FeTiSbO6 (space group No. 102) by r²SCAN+U+rVV10 => net spin moment 0.00 μB/atom